Calculated properties

Formula & Space group & Case & Theory & Remark & Result \\
\hline
fluorite-type NiSi2 & - & - & DFT (PBE) & - & N(E) within ~0.2 eV of E_F 0.291 states/eV per atom; mean Fermi speed 6.463 10⁵ m/s \\
V4CN3 & P3m1 & at 1.5 GPa & DFT (PBE) & - & N(E) within ~0.2 eV of E_F 0.751 states/eV per atom \\
mercury bismuth oxide HgBiO2 & P6_3/mmc & - & PBE+D3 & - & N(E) within ~0.2 eV of E_F 0.562 states/eV per atom \\
L10 PdZn & P4/mmm & -1.6% uniaxial strain along [001] & rVV10 & - & N(E) within ~0.2 eV of E_F 0.235 states/eV per atom; mean Fermi speed 10.57 10⁵ m/s; energy relative to the unstrained structure 0.708 meV atom⁻¹; stress along the uniaxial loading direction (positive for tension) -0.995 GPa \\
Fe2SbTe & P-6m2 & - & DFT (PBEsol) & - & N(E) within ~0.2 eV of E_F 0.776 states/eV per atom; mean Fermi speed 3.399 10⁵ m/s; spin polarization ratio near the Fermi energy -20.31 %; G_H 70.83 GPa; polycrystalline Young's modulus (Hill) 178.3 GPa; elastic modulus C11 192.4 GPa \\
PdNi3GeSi3 & Pm & - & rev-vdW-DF2 & - & N(E) within ~0.2 eV of E_F 0.296 states/eV per atom \\
calcium cadmium sulfide CaCd2S3 & Cmmm & - & DFT (PBEsol) & - & N(E) within ~0.2 eV of E_F 0.180 states/eV per atom \\
palladium germanide Pd2Ge & P6_3/mmc & - & rSCAN & - & N(E) within ~0.2 eV of E_F 0.468 states/eV per atom \\
CoCuSi2 & Pmc21 & -1% biaxial strain in the (001) plane & DFT (PBEsol) & - & N(E) within ~0.2 eV of E_F 0.292 states/eV per atom; energy relative to the unstrained structure 1.921 meV atom⁻¹; avg. in-plane stress (+ = tension) -2.760 GPa \\
NbWGeSi3 & Amm2 & - & rSCAN & - & N(E) within ~0.2 eV of E_F 0.247 states/eV per atom \\
Sb2Te & P4/nmm & - & r²SCAN+D3(BJ) & - & N(E) within ~0.2 eV of E_F 0.455 states/eV per atom \\
tungsten tin sulfide WSn2S6 & - & sheet & revPBE & doubtful & N(E) within ~0.2 eV of E_F 0.414 states/eV per atom \\
SrAu2 & P6/mmm & - & DFT (PBE) & - & N(E) within ~0.2 eV of E_F 0.323 states/eV per atom; mean Fermi speed 8.113 10⁵ m/s; G_H 16.66 GPa; polycrystalline Young's modulus (Hill) 45.14 GPa; elastic modulus C11 99.69 GPa; elastic modulus C12 76.05 GPa \\
HfWCSi & R3m & - & r2SCAN meta-GGA & - & N(E) within ~0.2 eV of E_F 0.250 states/eV per atom; mean Fermi speed 3.685 10⁵ m/s \\
AlB2-type ScB2 & P6/mmm & at 12 GPa & DFT (PBEsol) & - & N(E) within ~0.2 eV of E_F 0.296 states/eV per atom; mean Fermi speed 6.203 10⁵ m/s \\
Ti & Fm-3m & - & PW91 & - & N(E) within ~0.2 eV of E_F 1.725 states/eV per atom; mean Fermi speed 3.403 10⁵ m/s \\
indium vanadium oxide InVO3 & R3c & -3.6% uniaxial strain along [0001], other dimensions held & DFT (PBEsol) & - & N(E) within ~0.2 eV of E_F 0.561 states/eV per atom; spin polarization ratio near the Fermi energy 94.74 %; maximum local spin moment 1.410 μ_B; stress along the uniaxial loading direction (positive for tension) -6.798 GPa \\
HfP & P63/mmc & on the lattice of TiP & DFT (PBEsol) & doubtful: the average over energy may be far from the value at the Fermi level itself, and can even change the other way & N(E) within ~0.2 eV of E_F 0.197 states/eV per atom \\
Li2Hg2Sn2Sb3As & Fmm2 & - & DFT (PBEsol) & - & N(E) within ~0.2 eV of E_F 0.216 states/eV per atom \\
TaVCrC & P-3m1 & at 3 GPa & DFT (PBE) & - & N(E) within ~0.2 eV of E_F 0.682 states/eV per atom \\
1T-VTe2 & - & - & DFT-LDA & - & N(E) within ~0.2 eV of E_F 0.734 states/eV per atom; mean Fermi speed 3.060 10⁵ m/s; spin polarization ratio near the Fermi energy 0.36 %; maximum local spin moment 0.712 μ_B \\
Ag3Cu3Sn2 intermetallic & Pmm2 & +4.5% shear strain between [010] and [001] & DFT (PBEsol) & - & N(E) within ~0.2 eV of E_F 0.286 states/eV per atom \\
GeBi2Te4 & R-3m & - & DFT (PBEsol) & doubtful & N(E) within ~0.2 eV of E_F 0.279 states/eV per atom \\
strontium calcium copper oxide SrCaCu2O4 & P4/mmm & - & LAK & - & N(E) within ~0.2 eV of E_F 0.180 states/eV per atom \\